Calculated properties

ZrC in Fm-3m, Pd diffusion by exchange with a vacancy, substitutional on the C site, paired with V_C by r²SCAN (remark: not checked against measurements) => solute–vacancy binding energy (positive = attractive) 0.14 eV
α-Al2O3, pair made of a substitutional F impurity at the O site and a substitutional C impurity at the O site (F(O)–C(O)), lowest formation energy configuration for each q by r²SCAN (remark: the supercell may bias an open shell's anisotropy; not checked against measurements) => slope of the defect formation energy versus biaxial strain in the (001) plane (tensile positive) for charge state 0 -177 meV/%, lowest slope of formation energy vs. tensile strain among defect orientations, uniaxial stress along [100], charge 0 -73 meV/%, dE_f/dε for uniaxial stress ∥ [100] (ε > 0 in tension, q = 0, max. over orientations) -49 meV/%
As vacancy near the Al2O3/In0.5Ga0.5As(001) interface with As termination, at 3.8 Å into In0.5Ga0.5As off interface 1, the As-terminated In0.5Ga0.5As (001) upper face bordering Al2O3, with bonds to 2 Ga and 2 In by HSE06 (remark: one site in one model; shallow levels aren't counted; includes a wider rearrangement of the stack) => stable charge state at the VBM of In0.5Ga0.5As 1 e, equilibrium charge state with EF at the conduction band edge of In0.5Ga0.5As -1 e
sublimation 1/2 Al2(C12H26N2O2)2(Me)2(s) → AlC13H29N2O2(g) (C12H26N2O2 has SMILES CN(C)CCN(CC(C)(C)[O-])CC(C)(C)[O-]), molecular crystal, space group P21/c, Z = 2 in the primitive cell by rev-vdW-DF2 (remark: this method missed its lab check on differences between like compounds; this functional's sublimation energies depend on the pseudopotentials) => magnitude of the static lattice energy (vibrations neglected) 156.5 kJ mol⁻¹, sublimation enthalpy at 298 K, estimated as the static lattice energy magnitude minus 2RT 151.6 kJ mol⁻¹
addition channel of the gas-phase MoOCl3 + HI reaction leading to Mo(OH)Cl3I by PW6B95-D3(BJ)//ωB97X-D3(BJ) (remark: not checked against measurements) => enthalpic barrier at 298 K from infinitely separated reactants along the doublet reaction path 44.2 kJ mol⁻¹
wurtzite GaN, interstitial Cl atom (Cl(i)), direction-averaged, q = +1, n_def = 1e20 cm⁻³, carrier-phonon scattering not included by r2SCAN + T-matrix and Boltzmann transport (remark: this method missed its lab check on dopants that give free carriers; the defect's scattering is probably a little low) => lattice thermal conductivity at room temperature with defect scattering from force-constant changes only (defect mass neglected) 71.6 W/(m·K)
Ga7AlAs8 in F-43m, substitutional P impurity at the Ga site (P(Ga)), ordered compound, not a random alloy, Wyckoff site 4a, 4 × As at d_avg = 2.46 Å by G0W0 from r2SCAN + r2SCAN relaxation energies (remark: spin-orbit coupling matters here, and is left out; not converged with the cell's size; not checked against measurements) => (2+/+) double donor level above the valence band 0.72 eV, (+/0) donor level above the valence band 1.02 eV
Al2O3-covered, gallium-terminated GaAs(001), Ga atom (bonded to 1 O at 1.91 Å and 2 As at 2.47 to 2.49 Å; 0.0 Å from the defect's centre; 0.5 Å into the GaAs from the interface) at a Ga dangling bond (backed by two As and one O) (charge 0; spin moment 1 μB; 0.5 Å into the GaAs from the interface) in a stack by HSE06 (remark: one small model of the interface) => net charge on Ga from ground-state IAO population analysis 0.29 e